DFT results

- hydroxylated (-111) surface of monoclinic HfO2 (2.3 terminal OH/nm², 2.3 bridging OH/nm², 2.3 H2O/nm²), surface Hf atom (bonded to 6 O, and to F of the adsorbate; 2.7 Å below the adsorbate-free surface's top heavy atom; one of 2 alike) beside reacted hexafluorobutadiene (split into F (on Hf) and C4F5 (on O)), coverage 0.76 × 10¹⁴ cm⁻²: PBEsol ΔSCF on r2SCAN+rVV10 geometries (remark: its lab check passed, but had no case like this; other products may be lower; less sure for a transition metal in a compound) core-level Hf 4f7/2 binding-energy shift (relative to the substrate's own line) 0.10 eV